DFT results

scalar-relativistic ωB97M-V predicts that a single gas-phase pair of neutral F and Te atoms (state: lowest found, energy reference: free atoms) (remark: not checked against measurements) has an interaction potential at an internuclear distance of 1.1 Å of 43.49 eV, an interaction potential at an internuclear distance of 1.2 Å of 23.97 eV, an interaction potential at an internuclear distance of 1.3 Å of 12.11 eV, an interaction potential at an internuclear distance of 1.4 Å of 5.003 eV, an interaction potential at an internuclear distance of 1.5 Å of 0.813 eV and an interaction potential at an internuclear distance of 1.6 Å of -1.578 eV.
r²SCAN+rVV10 gives RuO4 adsorbed on a full inhibitor layer of benzotriazole (bound by benzotriazole + NH2* → C6H4N3* + NH3; 3.4 per nm²) on a-Si3N4 with 4.3 NH2/nm² and 4.3 NH/nm² (1.16 nm² periodic slab model) (remark: not checked against measurements; one patch of a glass that a learned potential made; the slab has a lower form) a molecular adsorption energy (negative if bound) of -0.73 eV.
HSE06 ΔSCF on r²SCAN+rVV10 geometries predicts that an O atom (bonded to O and Si of the surface; accepting an H bond from O) of adsorbed atomic O on α-cristobalite SiO2(101) surface with 2.4 OSi(CH3)3 and 2.4 OH groups per nm² (adsorbed at an areal density of 0.61/nm²) (remark: its lab check passed, but had no case like this; one of several forms of this termination; at best metastable, as a reacted form is lower; a bond of the surface opens; less sure, as electrons probably drifted into a level that the hole pulls down) has a BE(O 1s) relative to E_vac of the surface prior to adsorption (single-line experimental calibration) of 538.50 eV and an O 1s CLS relative to the substrate component of 1.27 eV.
r²SCAN+rVV10 predicts that the reaction Zn (adatom) + In (top layer) → Zn (top layer) + In (adatom) (incorporation of an adatom) on clean InN (11-20) (1.40 nm² simulation cell) has a Bader charge of the Zn atom (as an adatom) of 0.34 e and a Bader charge of the Zn atom (in the top layer) of 1.01 e.
RPBE on rescaled r²SCAN geometries gives C migration by the interstitial mechanism in Ru (P63/mmc) (remark: the same calculation in r2SCAN missed its lab check on diffusivities) a 3D migration energy barrier Em without zero-point correction of 1.51 eV and an Em for 3D diffusion (incl. r2SCAN ZPE) of 1.50 eV.
ωB97X-D3(BJ) gives gaseous WCl2(NH2)⁻ (triplet, anion of: amidodichlorotungsten) (remark: a ground state's spin is unsure) a ZPE of 0.724 eV, a lowest harmonic frequency of 79 cm^-1 and a maximum harmonic wavenumber ν̃_max of 3604 cm^-1.
PBEsol + Boltzmann transport gives bcc Mo(100) roughened by 0.25 monolayer of its own atoms on random lattice sites (mean of 2 samples, 159 Å² surface cell) (remark: the same calculation in r2SCAN missed its lab check; the bare face reconstructs in this cell) a drift-momentum loss fraction 1 − p on electron scattering (specular = 0) of 0.791 and a Δρ·d per surface, thick-film limit of 9.69 μΩ cm nm.
r2SCAN meta-GGA predicts that manganese replacing molybdenum at a (112)[1-10] symmetrical tilt boundary in C11b MoSi2 (GB solute coverage = 1.22 atoms nm⁻²) (remark: not checked against measurements) has a segregation energy from the same sort of site in bulk MoSi2 (negative if bound) at the most stable site of -0.23 eV.
LAK on r²SCAN geometries predicts that a Ga atom (bonded to 4 O at 1.82 to 1.90 Å) in amorphous GaZnO_x (Ga/Zn = 2/1) (pristine, quenched model 2) (remark: such values missed their lab check; a learned potential made the glass) has a ⁷¹Ga quadrupolar coupling constant C_Q of -12.0 MHz.
r²SCAN with semicore states gives an O atom (bonded to 3 In and 1 Zn at 2.02 to 2.40 Å) in amorphous mixed oxide of indium, gallium and zinc in the atomic proportions 5:1:3 (pristine, quenched model 1) (remark: such values missed their lab check; a learned potential made the glass) a ¹⁷O quadrupole coupling constant (C_Q) of 3.24 MHz.
rev-vdW-DF2 predicts that SiH3SiH2 on Si-terminated C54 TiSi2(111) with preadsorbed CH3CH(CH3)O (4.4 nm⁻²) (periodic surface cell of 1.36 square nanometres) (remark: the surface itself rearranges; the layer rearranges into a higher form than its reference, and a lower one may exist; an adsorbed state may be short-lived; the layer has a lower arrangement that the search missed; the search may have missed a lower arrangement of the layer) has a net QTAIM charge on the adsorbate of -0.19 e, a work function shift upon adsorption of 0.32 eV and a highest unscaled harmonic adsorbate frequency ω_max of 2133 cm^-1.
ωB97X-D3(BJ) gives the transition state of the gas-phase abstraction Ir(EtCp)(cod) + H → Ir(cyclo[C(CHCH3)CHCHCHCH])(cod) + H2 (doublet path; cod: 1,5-cyclooctadiene) a C-H distance (breaking bond) of 1.29 angstrom, a Mayer bond order of the scissile carbon–hydrogen bond of 0.55, an interatomic distance of the nascent H-H bond of 1.01 angstrom and a Mayer bond order of the forming H-H bond of 0.43.